Relaxed structures from a DFT study of these cases:
- a 2-atom Sb cluster on bare ZrN(100)
- a single Sb adatom on bare ZrN(100)
- a 3-atom Sb cluster on bare ZrN(100)
- a 4-atom Sb cluster on bare ZrN(100)
- a 5-atom Sb cluster on bare ZrN(100)
- a 6-atom Sb cluster on bare ZrN(100)

They can include metastable forms and reference structures, such as a clean host or a free molecule. Learned potentials proposed many of the starting structures, and made any amorphous part.

A slab (N52Sb5Zr52), relaxed in RPBE with the first 52 atoms held:
109
Lattice="11.6696 0 0 0 11.6696 0 0 0 25.4" pbc="T T F"
N 0 0 2
Zr 2.244 0.449 2
N 4.488 0.898 2
Zr 6.732 1.346 2
N 8.977 1.795 2
Zr 11.221 2.244 2
N 1.795 2.693 2
Zr 4.04 3.142 2
N 6.284 3.591 2
Zr 8.528 4.04 2
N 10.772 4.488 2
Zr 1.346 4.937 2
N 3.591 5.386 2
Zr 5.835 5.835 2
N 8.079 6.284 2
Zr 10.323 6.732 2
N 0.898 7.181 2
Zr 3.142 7.63 2
N 5.386 8.079 2
Zr 7.63 8.528 2
N 9.874 8.977 2
Zr 0.449 9.425 2
N 2.693 9.874 2
Zr 4.937 10.323 2
N 7.181 10.772 2
Zr 9.425 11.221 2
Zr 0 0 4.289
N 2.244 0.449 4.289
Zr 4.488 0.898 4.289
N 6.732 1.346 4.289
Zr 8.977 1.795 4.289
N 11.221 2.244 4.289
Zr 1.795 2.693 4.289
N 4.04 3.142 4.289
Zr 6.284 3.591 4.289
N 8.528 4.04 4.289
Zr 10.772 4.488 4.289
N 1.346 4.937 4.289
Zr 3.591 5.386 4.289
N 5.835 5.835 4.289
Zr 8.079 6.284 4.289
N 10.323 6.732 4.289
Zr 0.898 7.181 4.289
N 3.142 7.63 4.289
Zr 5.386 8.079 4.289
N 7.63 8.528 4.289
Zr 9.874 8.977 4.289
N 0.449 9.425 4.289
Zr 2.693 9.874 4.289
N 4.937 10.323 4.289
Zr 7.181 10.772 4.289
N 9.425 11.221 4.289
Zr 2.24 0.455 6.625
N 4.49 0.901 6.637
Zr 6.739 1.352 6.621
Zr 11.208 2.278 6.632
Zr 4.022 3.139 6.624
Zr 8.566 4.044 6.61
N 10.771 4.486 6.641
Zr 1.307 4.926 6.618
Zr 5.846 5.835 6.617
Zr 10.331 6.696 6.611
Zr 3.14 7.626 6.617
N 5.392 8.077 6.636
Zr 7.637 8.52 6.617
Zr 0.451 9.412 6.612
N 2.689 9.873 6.631
Zr 4.937 10.324 6.624
Zr 9.43 11.237 6.601
N 11.664 0.003 6.715
N 8.976 1.801 6.705
N 1.783 2.696 6.684
N 6.292 3.591 6.659
N 3.578 5.382 6.658
N 8.085 6.279 6.677
N 0.897 7.172 6.673
N 9.878 8.975 6.708
N 7.192 10.774 6.697
Zr 4.466 0.9 8.841
N 11.207 2.247 8.842
Zr 6.245 3.587 8.839
N 8.529 4.039 8.826
N 1.345 4.937 8.826
Zr 3.619 5.394 8.843
N 10.329 6.745 8.818
Zr 5.384 8.073 8.836
Zr 2.716 9.864 8.834
N 9.426 11.23 8.811
Zr 0.913 7.159 8.944
N 7.638 8.507 8.934
Zr 9.884 8.923 8.921
N 0.461 9.404 8.937
Zr 7.128 10.772 8.919
Zr 0.061 11.65 8.929
N 2.228 0.452 9.011
N 6.732 1.367 8.96
Zr 8.989 1.864 9.039
Zr 1.777 2.725 8.96
N 4.027 3.152 9.009
N 5.84 5.828 9
Zr 8.084 6.263 8.953
N 3.145 7.616 8.995
N 4.947 10.324 9.027
Zr 10.774 4.512 9.524
Sb 9.453 11.16 11.037
Sb 9.096 5.815 11.917
Sb 0.259 6.246 11.92
Sb 9.571 2.958 12.004
Sb 0.756 3.401 11.958

A slab (N52Sb5Zr52), relaxed in PBEsol with the first 52 atoms held:
109
Lattice="11.6696 0 0 0 11.6696 0 0 0 25.4" pbc="T T F"
N 0 0 2
Zr 2.244 0.449 2
N 4.488 0.898 2
Zr 6.732 1.346 2
N 8.977 1.795 2
Zr 11.221 2.244 2
N 1.795 2.693 2
Zr 4.04 3.142 2
N 6.284 3.591 2
Zr 8.528 4.04 2
N 10.772 4.488 2
Zr 1.346 4.937 2
N 3.591 5.386 2
Zr 5.835 5.835 2
N 8.079 6.284 2
Zr 10.323 6.732 2
N 0.898 7.181 2
Zr 3.142 7.63 2
N 5.386 8.079 2
Zr 7.63 8.528 2
N 9.874 8.977 2
Zr 0.449 9.425 2
N 2.693 9.874 2
Zr 4.937 10.323 2
N 7.181 10.772 2
Zr 9.425 11.221 2
Zr 0 0 4.289
N 2.244 0.449 4.289
Zr 4.488 0.898 4.289
N 6.732 1.346 4.289
Zr 8.977 1.795 4.289
N 11.221 2.244 4.289
Zr 1.795 2.693 4.289
N 4.04 3.142 4.289
Zr 6.284 3.591 4.289
N 8.528 4.04 4.289
Zr 10.772 4.488 4.289
N 1.346 4.937 4.289
Zr 3.591 5.386 4.289
N 5.835 5.835 4.289
Zr 8.079 6.284 4.289
N 10.323 6.732 4.289
Zr 0.898 7.181 4.289
N 3.142 7.63 4.289
Zr 5.386 8.079 4.289
N 7.63 8.528 4.289
Zr 9.874 8.977 4.289
N 0.449 9.425 4.289
Zr 2.693 9.874 4.289
N 4.937 10.323 4.289
Zr 7.181 10.772 4.289
N 9.425 11.221 4.289
Zr 8.565 4.045 6.549
Zr 9.429 11.238 6.542
N 11.666 0.001 6.639
Zr 2.241 0.454 6.558
N 4.49 0.899 6.578
Zr 6.738 1.35 6.555
N 8.975 1.801 6.629
Zr 11.21 2.276 6.568
N 1.786 2.695 6.613
Zr 4.022 3.137 6.556
N 6.288 3.591 6.599
N 10.771 4.486 6.637
Zr 1.308 4.927 6.555
N 3.582 5.382 6.598
Zr 5.847 5.837 6.552
N 8.084 6.281 6.609
Zr 10.331 6.696 6.552
N 0.898 7.173 6.605
Zr 3.14 7.626 6.554
N 5.39 8.077 6.578
Zr 7.637 8.521 6.554
N 9.877 8.975 6.632
Zr 0.452 9.411 6.551
N 2.69 9.872 6.575
Zr 4.936 10.323 6.559
N 7.189 10.773 6.625
Zr 4.469 0.896 8.735
N 11.214 2.218 8.735
Zr 6.253 3.586 8.736
N 8.499 4.031 8.726
N 1.377 4.941 8.725
Zr 3.613 5.391 8.74
N 10.323 6.773 8.723
Zr 5.384 8.073 8.734
Zr 2.715 9.863 8.731
N 9.425 11.22 8.697
N 6.721 1.361 8.839
Zr 1.783 2.716 8.833
Zr 8.078 6.269 8.828
Zr 0.914 7.165 8.822
N 7.635 8.509 8.827
Zr 9.886 8.924 8.801
N 0.464 9.407 8.827
Zr 7.125 10.768 8.802
Zr 0.062 11.658 8.81
N 2.235 0.446 8.882
Zr 8.98 1.854 8.892
N 4.036 3.149 8.877
N 5.834 5.828 8.877
N 3.149 7.618 8.873
N 4.944 10.322 8.901
Zr 10.77 4.503 9.289
Sb 9.448 11.195 10.855
Sb 0.728 3.406 11.691
Sb 9.129 5.73 11.669
Sb 0.228 6.186 11.669
Sb 9.609 2.943 11.756

A slab (N52Sb5Zr52), relaxed in RPBE with the first 52 atoms held:
109
Lattice="11.6696 0 0 0 11.6696 0 0 0 25.4" pbc="T T F"
N 0 0 2
Zr 2.244 0.449 2
N 4.488 0.898 2
Zr 6.732 1.346 2
N 8.977 1.795 2
Zr 11.221 2.244 2
N 1.795 2.693 2
Zr 4.04 3.142 2
N 6.284 3.591 2
Zr 8.528 4.04 2
N 10.772 4.488 2
Zr 1.346 4.937 2
N 3.591 5.386 2
Zr 5.835 5.835 2
N 8.079 6.284 2
Zr 10.323 6.732 2
N 0.898 7.181 2
Zr 3.142 7.63 2
N 5.386 8.079 2
Zr 7.63 8.528 2
N 9.874 8.977 2
Zr 0.449 9.425 2
N 2.693 9.874 2
Zr 4.937 10.323 2
N 7.181 10.772 2
Zr 9.425 11.221 2
Zr 0 0 4.289
N 2.244 0.449 4.289
Zr 4.488 0.898 4.289
N 6.732 1.346 4.289
Zr 8.977 1.795 4.289
N 11.221 2.244 4.289
Zr 1.795 2.693 4.289
N 4.04 3.142 4.289
Zr 6.284 3.591 4.289
N 8.528 4.04 4.289
Zr 10.772 4.488 4.289
N 1.346 4.937 4.289
Zr 3.591 5.386 4.289
N 5.835 5.835 4.289
Zr 8.079 6.284 4.289
N 10.323 6.732 4.289
Zr 0.898 7.181 4.289
N 3.142 7.63 4.289
Zr 5.386 8.079 4.289
N 7.63 8.528 4.289
Zr 9.874 8.977 4.289
N 0.449 9.425 4.289
Zr 2.693 9.874 4.289
N 4.937 10.323 4.289
Zr 7.181 10.772 4.289
N 9.425 11.221 4.289
Zr 2.226 0.443 6.6
Zr 6.772 1.323 6.626
Zr 11.197 2.205 6.626
Zr 4.042 3.148 6.615
Zr 8.534 4.021 6.6
Zr 1.352 4.935 6.616
N 3.591 5.386 6.62
Zr 5.829 5.837 6.616
Zr 10.317 6.751 6.6
Zr 3.139 7.624 6.616
Zr 7.653 8.567 6.626
Zr 0.41 9.449 6.626
Zr 4.955 10.329 6.6
Zr 9.425 11.221 6.616
N 4.491 0.897 6.678
N 8.978 1.792 6.693
N 1.785 2.684 6.662
N 6.292 3.581 6.661
N 10.771 4.485 6.678
N 8.08 6.287 6.678
N 0.889 7.191 6.662
N 5.396 8.088 6.662
N 9.873 8.979 6.693
N 2.69 9.875 6.678
N 7.184 10.774 6.693
N 11.667 11.668 6.693
N 6.67 1.386 8.848
N 11.26 2.306 8.848
Zr 3.591 5.386 8.829
N 7.591 8.466 8.848
N 0.511 9.386 8.847
N 9.425 11.221 8.802
N 2.252 0.446 8.931
Zr 4.49 0.902 8.854
Zr 1.809 2.702 8.851
Zr 6.275 3.605 8.851
N 8.531 4.048 8.931
Zr 10.776 4.487 8.854
Zr 8.074 6.285 8.854
N 10.32 6.724 8.931
Zr 0.907 7.167 8.851
Zr 5.372 8.07 8.851
Zr 2.691 9.87 8.854
N 4.929 10.326 8.931
N 4.043 3.133 9
N 1.338 4.933 9
N 5.843 5.838 9
N 3.138 7.639 9
Zr 8.978 1.772 9.119
Zr 9.873 9 9.119
Zr 7.204 10.774 9.118
Zr 11.647 11.668 9.119
Sb 7.501 0.829 11.611
Sb 10.704 1.476 11.611
Sb 8.146 9.296 11.611
Sb 11.351 9.942 11.61
Sb 9.426 11.22 13.508

A slab (N52Sb5Zr52), relaxed in PBEsol with the first 52 atoms held:
109
Lattice="11.6696 0 0 0 11.6696 0 0 0 25.4" pbc="T T F"
N 0 0 2
Zr 2.244 0.449 2
N 4.488 0.898 2
Zr 6.732 1.346 2
N 8.977 1.795 2
Zr 11.221 2.244 2
N 1.795 2.693 2
Zr 4.04 3.142 2
N 6.284 3.591 2
Zr 8.528 4.04 2
N 10.772 4.488 2
Zr 1.346 4.937 2
N 3.591 5.386 2
Zr 5.835 5.835 2
N 8.079 6.284 2
Zr 10.323 6.732 2
N 0.898 7.181 2
Zr 3.142 7.63 2
N 5.386 8.079 2
Zr 7.63 8.528 2
N 9.874 8.977 2
Zr 0.449 9.425 2
N 2.693 9.874 2
Zr 4.937 10.323 2
N 7.181 10.772 2
Zr 9.425 11.221 2
Zr 0 0 4.289
N 2.244 0.449 4.289
Zr 4.488 0.898 4.289
N 6.732 1.346 4.289
Zr 8.977 1.795 4.289
N 11.221 2.244 4.289
Zr 1.795 2.693 4.289
N 4.04 3.142 4.289
Zr 6.284 3.591 4.289
N 8.528 4.04 4.289
Zr 10.772 4.488 4.289
N 1.346 4.937 4.289
Zr 3.591 5.386 4.289
N 5.835 5.835 4.289
Zr 8.079 6.284 4.289
N 10.323 6.732 4.289
Zr 0.898 7.181 4.289
N 3.142 7.63 4.289
Zr 5.386 8.079 4.289
N 7.63 8.528 4.289
Zr 9.874 8.977 4.289
N 0.449 9.425 4.289
Zr 2.693 9.874 4.289
N 4.937 10.323 4.289
Zr 7.181 10.772 4.289
N 9.425 11.221 4.289
Zr 2.231 0.443 6.544
Zr 8.534 4.026 6.544
Zr 10.317 6.746 6.544
Zr 4.95 10.329 6.544
Zr 9.425 11.221 6.544
N 0 -0.001 6.62
N 4.492 0.898 6.613
Zr 6.771 1.323 6.571
N 8.978 1.795 6.62
Zr 11.197 2.205 6.571
N 1.787 2.686 6.603
Zr 4.042 3.146 6.553
N 6.291 3.582 6.603
N 10.773 4.485 6.613
Zr 1.35 4.935 6.553
N 3.591 5.386 6.569
Zr 5.831 5.837 6.553
N 8.078 6.287 6.613
N 0.891 7.19 6.603
Zr 3.14 7.626 6.553
N 5.394 8.086 6.603
Zr 7.653 8.567 6.571
N 9.873 8.977 6.62
Zr 0.41 9.449 6.571
N 2.69 9.874 6.613
N 7.181 10.773 6.62
Zr 3.591 5.386 8.726
N 9.425 11.221 8.683
N 2.259 0.448 8.823
Zr 4.489 0.901 8.755
N 6.663 1.393 8.762
N 11.267 2.314 8.762
Zr 1.808 2.7 8.752
Zr 6.277 3.603 8.752
N 8.528 4.055 8.823
Zr 10.775 4.487 8.755
Zr 8.076 6.285 8.755
N 10.322 6.717 8.823
Zr 0.904 7.169 8.752
Zr 5.373 8.072 8.752
N 7.584 8.458 8.762
N 0.518 9.379 8.762
Zr 2.692 9.871 8.754
N 4.922 10.324 8.823
Zr 8.979 1.771 8.941
N 4.041 3.137 8.877
N 1.341 4.936 8.877
N 5.84 5.836 8.877
N 3.14 7.635 8.877
Zr 9.872 9.001 8.941
Zr 7.206 10.775 8.941
Zr 11.645 11.667 8.941
Sb 7.542 0.805 11.384
Sb 10.678 1.435 11.384
Sb 8.173 9.336 11.383
Sb 11.308 9.967 11.383
Sb 9.425 11.22 13.274

A slab (N52Sb6Zr52), relaxed in r2SCAN+rVV10 with the first 52 atoms held:
110
Lattice="11.6696 0 0 0 11.6696 0 0 0 25.4" pbc="T T F"
N 0 0 2
Zr 2.244 0.449 2
N 4.488 0.898 2
Zr 6.732 1.346 2
N 8.977 1.795 2
Zr 11.221 2.244 2
N 1.795 2.693 2
Zr 4.04 3.142 2
N 6.284 3.591 2
Zr 8.528 4.04 2
N 10.772 4.488 2
Zr 1.346 4.937 2
N 3.591 5.386 2
Zr 5.835 5.835 2
N 8.079 6.284 2
Zr 10.323 6.732 2
N 0.898 7.181 2
Zr 3.142 7.63 2
N 5.386 8.079 2
Zr 7.63 8.528 2
N 9.874 8.977 2
Zr 0.449 9.425 2
N 2.693 9.874 2
Zr 4.937 10.323 2
N 7.181 10.772 2
Zr 9.425 11.221 2
Zr 0 0 4.289
N 2.244 0.449 4.289
Zr 4.488 0.898 4.289
N 6.732 1.346 4.289
Zr 8.977 1.795 4.289
N 11.221 2.244 4.289
Zr 1.795 2.693 4.289
N 4.04 3.142 4.289
Zr 6.284 3.591 4.289
N 8.528 4.04 4.289
Zr 10.772 4.488 4.289
N 1.346 4.937 4.289
Zr 3.591 5.386 4.289
N 5.835 5.835 4.289
Zr 8.079 6.284 4.289
N 10.323 6.732 4.289
Zr 0.898 7.181 4.289
N 3.142 7.63 4.289
Zr 5.386 8.079 4.289
N 7.63 8.528 4.289
Zr 9.874 8.977 4.289
N 0.449 9.425 4.289
Zr 2.693 9.874 4.289
N 4.937 10.323 4.289
Zr 7.181 10.772 4.289
N 9.425 11.221 4.289
Zr 2.245 0.471 6.555
Zr 6.73 1.345 6.577
N 8.979 1.803 6.601
Zr 11.228 2.25 6.574
Zr 4.022 3.177 6.586
Zr 8.508 4.034 6.571
Zr 1.381 4.946 6.58
Zr 5.795 5.823 6.566
Zr 10.343 6.729 6.55
Zr 3.145 7.591 6.561
N 5.387 8.073 6.641
Zr 7.63 8.522 6.568
Zr 0.455 9.417 6.574
Zr 4.938 10.309 6.565
N 7.175 10.763 6.599
Zr 9.427 11.223 6.589
N 0.013 0.001 6.665
N 4.483 0.9 6.676
N 1.794 2.701 6.683
N 6.272 3.588 6.651
N 10.769 4.49 6.681
N 3.588 5.383 6.652
N 8.079 6.28 6.67
N 0.902 7.181 6.674
N 9.88 8.966 6.662
N 2.693 9.877 6.673
N 2.249 0.461 8.74
N 5.873 5.833 8.74
N 10.325 6.729 8.735
N 3.144 7.665 8.74
Zr 8.952 1.772 8.779
N 4.03 3.121 8.763
N 1.326 4.942 8.763
N 0.464 9.406 8.839
Zr 7.2 10.77 8.776
Zr 11.623 0.01 8.859
Zr 4.545 0.88 8.865
N 6.712 1.348 8.929
N 11.222 2.271 8.888
Zr 6.263 3.59 8.895
N 8.501 4.028 8.863
Zr 10.748 4.434 8.867
Zr 8.028 6.271 8.858
Zr 5.396 8.076 8.882
N 7.614 8.516 8.854
Zr 9.869 9.021 8.858
Zr 2.706 9.829 8.858
N 4.949 10.303 8.861
Zr 1.82 2.761 8.991
Zr 0.943 7.173 8.98
N 9.435 11.211 8.978
Zr 3.61 5.411 9.387
Sb 2.275 0.401 10.921
Sb 10.268 6.698 10.919
Sb 4.906 7.096 11.739
Sb 5.278 4.288 11.767
Sb 2.094 6.755 11.821
Sb 2.447 3.92 11.859

A slab (N52Sb6Zr52), relaxed in r2SCAN+rVV10 with the first 52 atoms held:
110
Lattice="11.6696 0 0 0 11.6696 0 0 0 25.4" pbc="T T F"
N 0 0 2
Zr 2.244 0.449 2
N 4.488 0.898 2
Zr 6.732 1.346 2
N 8.977 1.795 2
Zr 11.221 2.244 2
N 1.795 2.693 2
Zr 4.04 3.142 2
N 6.284 3.591 2
Zr 8.528 4.04 2
N 10.772 4.488 2
Zr 1.346 4.937 2
N 3.591 5.386 2
Zr 5.835 5.835 2
N 8.079 6.284 2
Zr 10.323 6.732 2
N 0.898 7.181 2
Zr 3.142 7.63 2
N 5.386 8.079 2
Zr 7.63 8.528 2
N 9.874 8.977 2
Zr 0.449 9.425 2
N 2.693 9.874 2
Zr 4.937 10.323 2
N 7.181 10.772 2
Zr 9.425 11.221 2
Zr 0 0 4.289
N 2.244 0.449 4.289
Zr 4.488 0.898 4.289
N 6.732 1.346 4.289
Zr 8.977 1.795 4.289
N 11.221 2.244 4.289
Zr 1.795 2.693 4.289
N 4.04 3.142 4.289
Zr 6.284 3.591 4.289
N 8.528 4.04 4.289
Zr 10.772 4.488 4.289
N 1.346 4.937 4.289
Zr 3.591 5.386 4.289
N 5.835 5.835 4.289
Zr 8.079 6.284 4.289
N 10.323 6.732 4.289
Zr 0.898 7.181 4.289
N 3.142 7.63 4.289
Zr 5.386 8.079 4.289
N 7.63 8.528 4.289
Zr 9.874 8.977 4.289
N 0.449 9.425 4.289
Zr 2.693 9.874 4.289
N 4.937 10.323 4.289
Zr 7.181 10.772 4.289
N 9.425 11.221 4.289
N 11.667 0.003 6.611
Zr 2.248 0.455 6.584
Zr 6.723 1.384 6.575
N 8.967 1.799 6.65
Zr 11.205 2.242 6.581
N 1.802 2.699 6.645
Zr 4.079 3.156 6.578
N 6.282 3.59 6.638
Zr 8.481 4.041 6.585
Zr 1.358 4.938 6.578
Zr 5.849 5.807 6.59
Zr 10.305 6.72 6.57
N 0.896 7.178 6.628
Zr 3.163 7.622 6.582
Zr 7.616 8.498 6.561
N 9.871 8.973 6.649
Zr 0.457 9.428 6.585
N 2.701 9.874 6.617
Zr 4.936 10.328 6.571
Zr 9.421 11.233 6.572
N 4.489 0.903 6.652
N 10.763 4.486 6.665
N 3.6 5.384 6.656
N 8.079 6.282 6.659
N 5.393 8.075 6.677
N 7.179 10.775 6.665
N 6.725 1.318 8.735
N 8.539 4.016 8.748
N 7.665 8.588 8.711
Zr 1.772 2.692 8.805
N 4.031 3.141 8.761
Zr 10.77 4.498 8.829
N 5.852 5.808 8.756
N 10.32 6.733 8.848
Zr 0.917 7.187 8.788
Zr 9.88 8.975 8.813
Zr 2.687 9.882 8.79
Zr 7.177 10.763 8.838
Zr 0.003 11.666 8.784
N 2.247 0.46 8.915
Zr 4.485 0.925 8.904
Zr 8.965 1.789 8.909
N 11.21 2.25 8.912
N 1.341 4.939 8.892
Zr 3.615 5.361 8.91
N 3.162 7.625 8.92
Zr 5.376 8.086 8.939
N 0.447 9.42 8.933
N 4.933 10.338 8.861
N 9.413 11.216 8.879
Zr 8.035 6.282 9.035
Zr 6.303 3.571 9.391
Sb 7.075 8.004 11.392
Sb 4.328 4.564 11.734
Sb 8.211 4.931 11.695
Sb 5.141 1.866 11.793
Sb 7.972 2.133 11.772
Sb 6.197 6.015 13.324

A slab (N52Sb6Zr52), relaxed in RPBE with the first 52 atoms held:
110
Lattice="11.6696 0 0 0 11.6696 0 0 0 25.4" pbc="T T F"
N 0 0 2
Zr 2.244 0.449 2
N 4.488 0.898 2
Zr 6.732 1.346 2
N 8.977 1.795 2
Zr 11.221 2.244 2
N 1.795 2.693 2
Zr 4.04 3.142 2
N 6.284 3.591 2
Zr 8.528 4.04 2
N 10.772 4.488 2
Zr 1.346 4.937 2
N 3.591 5.386 2
Zr 5.835 5.835 2
N 8.079 6.284 2
Zr 10.323 6.732 2
N 0.898 7.181 2
Zr 3.142 7.63 2
N 5.386 8.079 2
Zr 7.63 8.528 2
N 9.874 8.977 2
Zr 0.449 9.425 2
N 2.693 9.874 2
Zr 4.937 10.323 2
N 7.181 10.772 2
Zr 9.425 11.221 2
Zr 0 0 4.289
N 2.244 0.449 4.289
Zr 4.488 0.898 4.289
N 6.732 1.346 4.289
Zr 8.977 1.795 4.289
N 11.221 2.244 4.289
Zr 1.795 2.693 4.289
N 4.04 3.142 4.289
Zr 6.284 3.591 4.289
N 8.528 4.04 4.289
Zr 10.772 4.488 4.289
N 1.346 4.937 4.289
Zr 3.591 5.386 4.289
N 5.835 5.835 4.289
Zr 8.079 6.284 4.289
N 10.323 6.732 4.289
Zr 0.898 7.181 4.289
N 3.142 7.63 4.289
Zr 5.386 8.079 4.289
N 7.63 8.528 4.289
Zr 9.874 8.977 4.289
N 0.449 9.425 4.289
Zr 2.693 9.874 4.289
N 4.937 10.323 4.289
Zr 7.181 10.772 4.289
N 9.425 11.221 4.289
Zr 2.245 0.47 6.596
Zr 6.73 1.346 6.619
N 8.977 1.801 6.625
Zr 11.225 2.25 6.615
Zr 4.024 3.177 6.626
Zr 8.509 4.032 6.612
Zr 1.38 4.945 6.619
Zr 5.796 5.824 6.605
Zr 10.342 6.729 6.591
Zr 3.145 7.592 6.599
Zr 7.628 8.523 6.608
Zr 0.455 9.418 6.615
Zr 4.94 10.31 6.606
N 7.177 10.765 6.623
Zr 9.426 11.223 6.627
N 0.012 0.002 6.693
N 4.481 0.902 6.707
N 1.795 2.701 6.711
N 6.271 3.59 6.679
N 10.773 4.492 6.712
N 3.588 5.384 6.653
N 8.078 6.279 6.702
N 0.902 7.179 6.704
N 5.384 8.071 6.671
N 9.88 8.965 6.689
N 2.694 9.876 6.704
N 2.248 0.462 8.811
Zr 8.951 1.774 8.833
N 4.028 3.142 8.838
N 1.347 4.944 8.839
N 5.854 5.831 8.815
N 10.328 6.729 8.805
N 3.145 7.647 8.817
Zr 7.197 10.769 8.829
Zr 11.625 0.012 8.915
Zr 4.544 0.877 8.921
Zr 6.263 3.59 8.95
N 8.502 4.029 8.944
Zr 10.744 4.435 8.922
Zr 8.031 6.272 8.913
Zr 5.395 8.074 8.941
N 7.615 8.517 8.934
Zr 9.869 9.019 8.912
N 0.464 9.407 8.915
Zr 2.706 9.833 8.91
N 4.949 10.303 8.943
N 6.715 1.345 9.012
N 11.22 2.27 8.968
Zr 1.823 2.76 9.05
Zr 0.944 7.169 9.044
N 9.433 11.213 9.051
Zr 3.614 5.408 9.518
Sb 2.269 0.406 11.04
Sb 10.271 6.701 11.038
Sb 5.317 4.278 11.928
Sb 4.922 7.123 11.896
Sb 2.451 3.878 12.016
Sb 2.065 6.756 11.977

A slab (N52Sb6Zr52), relaxed in PBEsol with the first 52 atoms held:
110
Lattice="11.6696 0 0 0 11.6696 0 0 0 25.4" pbc="T T F"
N 0 0 2
Zr 2.244 0.449 2
N 4.488 0.898 2
Zr 6.732 1.346 2
N 8.977 1.795 2
Zr 11.221 2.244 2
N 1.795 2.693 2
Zr 4.04 3.142 2
N 6.284 3.591 2
Zr 8.528 4.04 2
N 10.772 4.488 2
Zr 1.346 4.937 2
N 3.591 5.386 2
Zr 5.835 5.835 2
N 8.079 6.284 2
Zr 10.323 6.732 2
N 0.898 7.181 2
Zr 3.142 7.63 2
N 5.386 8.079 2
Zr 7.63 8.528 2
N 9.874 8.977 2
Zr 0.449 9.425 2
N 2.693 9.874 2
Zr 4.937 10.323 2
N 7.181 10.772 2
Zr 9.425 11.221 2
Zr 0 0 4.289
N 2.244 0.449 4.289
Zr 4.488 0.898 4.289
N 6.732 1.346 4.289
Zr 8.977 1.795 4.289
N 11.221 2.244 4.289
Zr 1.795 2.693 4.289
N 4.04 3.142 4.289
Zr 6.284 3.591 4.289
N 8.528 4.04 4.289
Zr 10.772 4.488 4.289
N 1.346 4.937 4.289
Zr 3.591 5.386 4.289
N 5.835 5.835 4.289
Zr 8.079 6.284 4.289
N 10.323 6.732 4.289
Zr 0.898 7.181 4.289
N 3.142 7.63 4.289
Zr 5.386 8.079 4.289
N 7.63 8.528 4.289
Zr 9.874 8.977 4.289
N 0.449 9.425 4.289
Zr 2.693 9.874 4.289
N 4.937 10.323 4.289
Zr 7.181 10.772 4.289
N 9.425 11.221 4.289
Zr 2.245 0.469 6.538
Zr 5.796 5.824 6.55
Zr 10.341 6.729 6.535
Zr 3.146 7.593 6.543
Zr 4.94 10.309 6.548
N 0.009 0.003 6.625
N 4.483 0.9 6.637
Zr 6.73 1.346 6.553
N 8.976 1.798 6.572
Zr 11.225 2.249 6.553
N 1.794 2.7 6.637
Zr 4.025 3.176 6.564
N 6.273 3.589 6.613
Zr 8.509 4.033 6.552
N 10.77 4.49 6.64
Zr 1.379 4.945 6.556
N 3.588 5.384 6.641
N 8.077 6.279 6.632
N 0.903 7.181 6.633
N 5.386 8.072 6.608
Zr 7.628 8.522 6.551
N 9.879 8.967 6.625
Zr 0.455 9.419 6.556
N 2.694 9.875 6.634
N 7.178 10.766 6.571
Zr 9.426 11.222 6.56
N 2.248 0.455 8.699
Zr 8.952 1.774 8.732
N 4.031 3.113 8.733
N 1.319 4.938 8.731
N 5.88 5.832 8.723
N 10.32 6.729 8.696
N 3.141 7.671 8.72
Zr 7.197 10.767 8.73
Zr 11.621 0.009 8.802
Zr 4.547 0.88 8.81
Zr 6.266 3.587 8.83
N 8.505 4.025 8.835
Zr 10.749 4.431 8.81
Zr 8.03 6.271 8.803
Zr 5.396 8.076 8.826
N 7.617 8.519 8.83
Zr 9.869 9.022 8.803
N 0.462 9.413 8.814
Zr 2.705 9.831 8.802
N 4.951 10.306 8.835
N 6.718 1.341 8.884
N 11.212 2.265 8.852
Zr 1.813 2.754 8.906
Zr 0.939 7.176 8.901
N 9.429 11.214 8.918
Zr 3.6 5.402 9.295
Sb 2.271 0.439 10.862
Sb 10.304 6.7 10.861
Sb 5.236 4.272 11.672
Sb 2.051 6.699 11.73
Sb 4.852 7.056 11.654
Sb 2.43 3.876 11.758
